Calculated properties

Task: estimate the rev-vdW-DF2 result for the reaction Rh(acac)(CO)2* + O* → Rh(acac)(CO)* + CO2* on Rh(211) (acac: acetylacetonate) (remark: this method puts whole depositions too far uphill).
Answer: reaction energy with each species adsorbed separately 0.36 eV

Task: estimate the ωB97M-V//PBE0-D3(BJ) result for the gas-phase reaction CrO2Cl2 + NH3 → CrO2Cl(NH2) + HCl (remark: not checked against measurements).
Answer: ΔrH(298 K) 17.1 kJ/mol, Gibbs free energy of reaction at 298 K and 1 bar 18 kJ/mol, Gibbs free energy of reaction at 500 K and 1 bar 17 kJ/mol and Gibbs free energy of reaction at 700 K and 1 bar 16 kJ/mol

Q: What does DFT (PBEsol) give for B2 AuMg (remark: not checked against measurements)?
A: The combined area of the spin-up and spin-down Fermi surfaces is 35.2 Å⁻², the average Fermi velocity is 13.9 ×10⁵ m/s and the Fermi-level DOS per atom is 0.277 states/(eV atom).

Q: What does r2SCAN meta-GGA give for an O atom (bonded to 3 Ga; 2.96 Å from the defect) at an O vacancy holding two H (charge 0; as two H on metals; the missing O was bonded to 1 In and 2 Ga; nearest metals Ga at 1.9 Å, Ga at 2.0 Å, In at 2.2 Å, In at 3.2 Å and Ga at 3.2 Å) in In-Ga-O in the amorphous phase (In:Ga at. ratio 1:1) (remark: such values missed their lab check; a learned potential made the glass)?
A: The ¹⁷O quadrupolar coupling constant C_Q is 5.52 MHz and the quadrupolar asymmetry parameter ηQ is 0.56.

Task: estimate the RPBE result for the Σ11 (113)[1-10] symmetric tilt grain boundary in CsCl-type NiAl (remark: not checked against measurements).
Answer: ideal work of separation 2.89 J m⁻²

Task: estimate the DFT-LDA result for Ce-doped antipolar orthorhombic Pbca HfO2 with 3.12% of the cation sites occupied by Ce (zero stress, one Hf31CeO64 special quasirandom structure (SQS)) (remark: not checked against measurements).
Answer: E − E_Pca2_1 -16.9 meV per formula unit

Task: estimate the DFT (PBEsol) result for NdInO3 perovskite (Pnma, relaxed to zero stress, pseudocubic a ≤ b ≤ c, monodomain, T = 0 K, strain held fixed).
Answer: lowest principal static dielectric constant 18.9, principal static dielectric constant ε2 (ε1 ≤ ε2 ≤ ε3) 21.9 and largest principal zero-frequency dielectric constant 26.2

Q: What does LAK on r2SCAN geometries give for a Ga atom (bonded to 4 O at 1.81 to 1.93 Å) in Ga-Zn-O in the amorphous phase (Ga:Zn at. ratio 1:5) (melt-quench model no. 2, without defects) (remark: such values missed their lab check; a learned potential made the glass)?
A: The ⁷¹Ga quadrupole coupling C_Q (eQV_zz/h) is -15.3 MHz.

Task: estimate the HSE06 hybrid DFT result for interstitial hydrogen near the interface between amorphous Al2O3 and the underlying amorphous InGaZn4O7 (depth of 4.4 Å in amorphous InGaZn4O7 from interface 2, 1 O neighbor(s) in charge state +1, 1 In and 1 Zn neighbor(s) in charge state -1) (remark: one site in one model).
Answer: total spin magnetization in charge state +1 0.00 μB, nearest-neighbour distance of the H atom (H–O), q = +1 0.981 angstrom and Q(H) from IAO analysis, charge state +1 0.33 e

Task: estimate the rev-vdW-DF2 result for PF3 on CO/Ru(0001) at a precoverage of 5.7 CO/nm² (slab cell with a surface area of 1.59 nm²) (remark: this method missed its lab check on clean surfaces).
Answer: adsorption energy (negative values indicate binding) -1.70 eV

Task: estimate the CCSD(T)//ωB97X-D3(BJ) result for gaseous TaH2F2 (name: difluorodihydridotantalum) (remark: not checked against measurements).
Answer: IP_vert 8.33 eV, adiabatic ionisation energy 8.07 eV and EA_v 0.35 eV

Q: What does r2SCAN ΔSCF give for a Ga atom (neighbours O at 1.84, 1.88 and 1.88 Å; H at 1.58 Å; nearest metal Zn at 2.91 Å; 1.58 Å from the defect) at an O vacancy holding two H (charge 0; as two H on metals; the missing O was bonded to 1 In and 2 Ga; nearest metals Ga at 1.6 Å, In at 2.2 Å, Ga at 2.5 Å, Zn at 2.9 Å and Ga at 3.6 Å) in low-density amorphous InGaZnO4 (5.53 g/cm³) (remark: not checked against measurements; a learned potential made the glass)?
A: The Ga 2p XPS binding energy shift vs. the mean over Ga atoms in the defect-free film is -0.03 eV.